Simulation summary

[transition-state theory on RPBE//r2SCAN+rVV10] otherwise clean Si(001)-2×1 with one P atom in the nearest like top site not bonded to the site, reaction SiH2Cl* → SiHCl* + H* (decomposition of an adsorbed fragment; the group's H moves to a surface Si atom that is three or more bonds from its site, and its Si atom bonds to a surface Si atom that is two bonds from its site) at the two atoms of one dimer (Si-SiH2Cl and Si-Cl), 2.36 nm² surface cell (remark: r2SCAN+rVV10 missed its lab check on barriers; a bare dimer is flat rather than buckled in some state; a lower path may exist; its electronic state is in doubt): log k (base 10, s⁻¹), 400 °C = 3.7, log k (base 10, s⁻¹), 600 °C = 5.8, log k (base 10, s⁻¹), 800 °C = 7.1, log k (base 10, s⁻¹), 1000 °C = 8.0